AgCuTiTe3 (C2/m, No. 12)
functional: r2SCAN+rVV10
volume: 24.6 Å³ per atom

MgIr3 (Imm2, No. 44)
functional: r²SCAN
states at the Fermi level per eV per atom of its element (Ir 5d): 0.50

Ba4CuInS6 (P21/c)
functional: r2SCAN+rVV10
distance to the next valence band: 0.00 eV

MgRh4Sn2 (R-3m)
functional: r²SCAN
states at the Fermi level per eV per atom of its element (Rh 4d): 0.48
states at the Fermi level per eV per atom of its element (Sn 5s): 0.043
states at the Fermi level per eV per atom of its element (Sn 5p): 0.18

RbVO(P2O7) (P21/c)
functional: r²SCAN
electrons per atom (filled shells, Rb 4p): 6.0
band centre from the valence band top (filled shells, Rb 4p): -7.97 eV
electrons per atom (filled shells, V 3d): 2.9
band centre from the valence band top (filled shells, V 3d): -3.72 eV
electrons per atom (filled shells, P 3p): 1.1
band centre from the valence band top (filled shells, P 3p): -5.18 eV

KPdPSe4 (I4/mcm, No. 140)
functional: r2SCAN+rVV10
mean Bader basin volume (K): 21.1 Å³
mean Bader basin volume (Pd): 24.3 Å³
mean Bader basin volume (P): 15.0 Å³
mean Bader basin volume (Se): 34.1 Å³

Y4PSeS2 (P2/m)
functional: r²SCAN
field gradient Vzz (P): -0.32 ×10²¹ V/m²
field gradient's asymmetry (P): 0.42
field gradient Vzz (Se): 1.45 ×10²¹ V/m²
field gradient's asymmetry (Se): 0.58

Zr4InSnC2 (P-6m2, No. 187)
functional: r²SCAN
calculated band gap with spin-orbit coupling: 0.00 eV